- C7H4Cl2O [P21], ε_biax = -1.5% in the (001) plane: HISS (remark: doubtful) harmonic average of the effective mass of holes over crystal directions 2.530 m₀
- C2Cl4N3P [Cmcm], under 1 GPa: r²SCAN+rVV10 (remark: doubtful) electron effective mass m* 3.34 m₀
- CaCd2S3 [C2/m], on the lattice of CaMg2S3: LDA calculated electronic band gap 1.54 eV
- Rb2SrSn2Se4 [C2/m]: HSE calculated Eg^dir 1.264 eV